Computed values

A Zn atom (neighbours O at 1.94, 2.04 and 2.06 Å; nearest metal Ga at 2.76 Å; 1.94 Å from the defect) at an O vacancy (charge +1; the missing O was bonded to 1 Ga and 2 Zn; nearest metals Ga at 1.6 Å, Zn at 1.9 Å, Ga at 3.0 Å, Zn at 3.2 Å and Ga at 3.7 Å) in InGaZnO4 (amorphous, low density, 5.53 g/cm³) was studied in HSE06 on r²SCAN geometries (remark: a learned potential made the glass; this form is never the stable one in HSE06), where its s-projected atomic spin population (PAW sphere) equals 0.075 electrons, its p contribution to the atom's net spin in its projector augmented-wave (PAW) sphere equals 0.058 electrons and its spin-up minus spin-down d occupation in the atom's PAW sphere equals 0.003 electrons.